Computed values

Q: What does r2SCAN+rVV10 give for Zr incorporated on the Sc sublattice in tetragonal CoSc2Mg (P4/mmm) (1 out of 16)?
A: The M_tot per cell is 9.166 Bohr magnetons and the maximum site-projected spin moment is 1.481 Bohr magnetons.

Q: What does r2SCAN+SOC give for Zn incorporated on the Mg sublattice in tetragonal Pd9TaMg2 (P4/mmm) (1 out of 8)?
A: The average DOS within approximately ±0.4 eV of the Fermi level is 0.650 states/eV per atom.